Crystal & Symmetry & Case & Theory & Distance from P to its nearest atom (on the site nearest the fault plane) [Å] & Distance from P to its nearest atom (far from the fault) [Å] \\
\hline
cubic SiC (silicon carbide) & F-43m, cubic & P substituting for C at the (110) antiphase boundary, with an in-plane translation away from the ideal structure, q = +1 & r²SCAN & 1.79 & 2.143 \\